Calculated properties

Crystal, Symmetry, Functional, Calculated band gap [eV]
trigonal Ca2Mg3WC4, #164, r2SCANh, 1.11
triclinic Sr2Ca2Bi3PaO12, #1, DFT-HSE06, 1.48
orthorhombic Sc2Cu3Sb3, #44, DFT-HSE06, 0.00
trigonal Cu2GaRhO4, #164, r2SCAN+U, 1.65